At the MGGAC level, a slab model of the (110) surface of MgTi2Mo (thickness t ≈ 9 Å (ordered-cell indices), Ag substitution at the outermost Mg sites) shows a work function φ of 4.35 eV.
According to optPBE-vdW, LaRhNiSnAs (space group P4/nmm) (remark: doubtful: it includes the strain energy of another functional's geometry) has a formation enthalpy of -0.78 eV per atom.
According to r²SCAN, Ti substituting for V in V (space group Im-3m) (3.12% Ti) has an electronic DOS in a window of about ±0.4 eV centered on the Fermi energy of 1.596 states/eV per atom.
At the HSE06 level, InGaAl3Sb5 (space group Imm2) shows a cell length a of 4.411 Å, a unit-cell edge length b of 4.411 Å, a length of lattice vector c of 31.18 Å, a volumetric mass density of 4.786 g cm⁻³, an average distance from each atom to its closest neighbor of 2.688 Å and a smallest interatomic separation of 2.672 Å.
According to PBEsol, neutral Fe on the Ti site (site 2 of 2) in Ti3FeS6 (space group P-31c) (vs. pure elements, 40 atoms/cell) has a formation energy of 2.71 eV.
At the MS-PBEl level, the (010) surface of YB2C (space group Pbam) (10.2 Å film) (remark: doubtful: it includes the strain energy of another functional's geometry) shows a γ_surf of 2.60 J/m2.
According to HSE06, a Li atom occupying an Ag lattice site in SrAgZn2In (space group C2) (substituted fraction x = 1/5) has a ΔE_sub of 0.21 eV.
At the PBEsol level, a (010)-oriented Zn2Ga3Al3 surface (space group Immm) (film thickness 9.9 Å) shows a γ_surf of 0.85 J/m2.
According to r²SCAN, a neutral vacancy on the S sublattice (site 1 of 3) in Ag2SbBS4 (space group Pmn2_1) (calculated in a cell of 32 atoms) (remark: doubtful: a label or description may not fit the structure that was computed) has an avg. 1NN radial relaxation around the defect (+ outward, − inward) of 0.587 Å.
According to TM, the (11-20) surface of PtPd5 (space group P-6m2) (8.2 Å film) has an electronic DOS in a window of about ±0.2 eV centered on the Fermi energy of 2.313 states/eV per atom.
According to HSE06, a neutral vacancy on the Ga sublattice (site 3 of 3) in Ga3Al3AsSb5 (space group Pm) (calculated in a cell of 24 atoms) has a computed largest eigenvalue gap in the neighborhood of the Fermi level of 0.610 eV and a computed gap between the highest occupied and lowest unoccupied levels of 0.000 eV.
According to PBEsol, Sc4ZrN5 (space group Immm) has a cell volume per atom of 11.2 A^3/atom.
At the rev-vdW-DF2 level, a sheet of BiTeCl (space group P63mc) (2 layers) shows a conduction-band effective mass of 0.18 m_e.
At the HSE06 level, neutral Cu on the Pt site in RuPt2CuAl2 (space group P-4m2) (vs. pure elements, 24 atoms/cell) (remark: doubtful: it includes the strain energy of another functional's geometry) shows a formation energy of 1.72 eV.
At the HSE06 level, a (001)-oriented Ni2Cu surface (space group I4_1/amd) (film thickness 15.7 Å) (remark: doubtful) shows a near-E_F spin polarization of 7.47 %.
At the HSE06+D3(BJ) level, a neutral vacancy on the Ga sublattice (site 3 of 4) in In2Ga2SSe3 (space group P1) (calculated in a cell of 32 atoms) shows a computed largest eigenvalue gap in the neighborhood of the Fermi level of 1.457 eV and a computed gap between the highest occupied and lowest unoccupied levels of 0.000 eV.